TaCoB2 (space group Pnma), r2SCAN structure, axes b < a < c
functional: LAK + Boltzmann transport with a constant mean free path
remark: the same calculation in r2SCAN missed its lab check
apparent charge-carrier density from the modulus of the mean Hall constant at 295 K: 0.963 ×10²² cm⁻³
Hall mobility μ_H at 295 K per nanometer of mean free path: 2.10 cm² V⁻¹ s⁻¹

Cu3Au-type Au3Li, structure optimized with r2SCAN
functional: LAK
ρ₀λ figure of merit in the constant-mean-free-path approximation: 11.2 ×10⁻¹⁶ Ω m²